Computed values

crystal; space group; theory; resistivity times mean free path along worst axis [×10⁻¹⁶ Ω m²]; spin polarisation of current [%]
Sr2Ag2RuO6; C2/m; DFT (r2SCAN); 110; 100